Compound, Symmetry, Theory, Volume [Å^3/atom]
tetragonal SnGe2C4Si, "I-4, #82", PET-OMat-S (machine-learned potential), 13
trigonal Nb4V2Mo3, "P-3m1, #164", PET-OMAD-S (machine-learned potential), 16